First-principles data

According to HSE06-D3(BJ) on r2SCAN+rVV10 geometries, one He atom on free-standing graphene with a divacancy (remark: r2SCAN+rVV10 missed its lab check on the few such cases measured) has an adsorption energy (in its physisorption well, negative if bound) of -0.021 eV.
At the ωB97M-V//r2SCAN+rVV10 level, AlMe2Cl adsorbed on bare wurtzite ZnO(10-10) (coverage 0.75 per nm², intact) (remark: not checked against measurements; at best metastable, as a reacted form is lower in r2SCAN+rVV10) shows an adsorption energy (against half a free [AlMe2Cl]2 molecule) of -2.24 eV.
According to r2SCAN+rVV10 on rescaled rev-vdW-DF2 geometries, atomic O on the Al-terminated θ-CuAl2(001) surface (1.4 O atoms/nm², most stable site) (remark: the same calculation in rev-vdW-DF2 missed its lab check on pure metals) has an adsorption energy (O taken from gaseous H2O minus H2, negative if exothermic) of -2.26 eV.
At the BEEF-vdW on rescaled rev-vdW-DF2 geometries level, atomic N on the Si-terminated hexagonal MoSi2(10-11) surface (1.4 N atoms/nm², most stable site) (remark: the same calculation in rev-vdW-DF2 missed its lab check on pure metals) shows an adsorption energy (N taken from gaseous NH3 minus 3/2 H2, negative if exothermic) of 0.45 eV.
According to r2SCAN+rVV10, the reaction P2(g) → P2* (adsorption of a growth species) on clean GaP(001)-2×4 with mixed dimers (2.36 nm² cell) (remark: not checked against measurements; a bond of the slab itself opens) has an adsorption energy (negative if bound) of -3.52 eV.
According to rev-vdW-DF2 on r2SCAN+rVV10 geometries, one Ne atom on free-standing monolayer h-BN with a four-atom hole (one N and its three neighbours) whose 6 rim atoms are replaced by O (remark: r2SCAN+rVV10 missed its lab check on the few such cases measured) has an adsorption energy (in its physisorption well, negative if bound) of -0.041 eV.
According to r2SCAN+rVV10, AlMe3 adsorbed on α-cristobalite SiO2(101) with 4.9 Si-H per nm² (coverage 0.61 per nm², intact) (remark: not checked against measurements) has an adsorption energy (against half a free Al2Me6 molecule) of -0.02 eV.
At the rev-vdW-DF2//r2SCAN+rVV10 level, AlMe3 adsorbed on fluorinated α-Al2O3(0001), with 5.1 terminal F and 5.1 bridging F per nm² (coverage 0.73 per nm², intact) (remark: not checked against measurements; partly dissociated, with a bond stretched by over 18%; at best metastable, as a reacted form is lower in r2SCAN+rVV10) shows an adsorption energy (against half a free Al2Me6 molecule) of -1.04 eV.
At the HSE06-D3//r2SCAN+rVV10 level, AlMe3 adsorbed on a free monolayer of MoSe2 (coverage 0.66 per nm², intact) (remark: not checked against measurements) shows an adsorption energy (against half a free Al2Me6 molecule) of -0.29 eV.
At the rev-vdW-DF2 on r2SCAN+rVV10 geometries level, O2/graphene (one molecule, free-standing sheet, one C6 ring missing, 6 rim C replaced by N) (remark: r2SCAN+rVV10 missed its lab check on the few such cases measured) shows an adsorption energy (in its physisorption well, negative if bound) of -0.139 eV.
According to rev-vdW-DF2//r2SCAN+rVV10, AlMe2Cl adsorbed on fluorinated hexagonal La2O3(0001), with 15.0 F per nm² (coverage 0.83 per nm², intact) (remark: not checked against measurements; one of several forms of this termination; the surface is metastable, as it has a lower form) has an adsorption energy (against half a free [AlMe2Cl]2 molecule) of -0.82 eV.
According to rev-vdW-DF2//r2SCAN+rVV10, AlCl3 on an unpassivated rutile TiO2(110) surface (coverage 0.87 per nm², intact) (remark: not checked against measurements; depends on the slab's thickness) has an adsorption energy (against half a free Al2Cl6 molecule) of -1.61 eV.
At the rev-vdW-DF2//r2SCAN+rVV10 level, the reaction GaH(g) → GaH* (adsorption of a growth species) on H-covered AlN(0001) surface with (2×2) periodicity and N adatoms (1.00 nm² cell) (remark: not checked against measurements; a bond of the slab itself opens) shows an adsorption energy (negative if bound) of -1.67 eV.
At the rev-vdW-DF2 level, an adatom of chlorine on the (110)-oriented copper surface (1.8 Cl atoms/nm², most stable site) (remark: this method missed its lab check on pure metals) shows an adsorption energy (Cl taken from gaseous HCl minus ½ H2, negative if exothermic) of -1.33 eV.
At the rev-vdW-DF2//r2SCAN+rVV10 level, AlCl3 on an unpassivated rutile SnO2(110) surface (coverage 0.78 per nm², intact) (remark: not checked against measurements; partly dissociated, with a bond stretched by over 18%; depends on the slab's thickness) shows an adsorption energy (against half a free Al2Cl6 molecule) of -2.32 eV.
According to RPBE//r2SCAN+rVV10, the reaction P2(g) → P2* (adsorption of a growth species) on InP(001)-(2×2):H (one H on each dimer, 1.39 nm² cell) (remark: not checked against measurements) has an adsorption energy (negative if bound) of -0.15 eV.